DFT results

1. CuMg2GaSe4 (#121): r2SCAN + spin-orbit coupling SOC-induced split-off energy of the valence band 0.094 eV, SOC-induced valence-band spin splitting 4 meV, valence-band spin-splitting constant 0.12 eV Å, conduction-band spin splitting Δ_c 0.00 meV
2. BaLaZn2 (#123): DFT (r2SCAN) per-atom electron population of the occupied Zn(3d) states 10, barycentre of the filled part of the Zn 3d band referenced to the Fermi energy -7.19 eV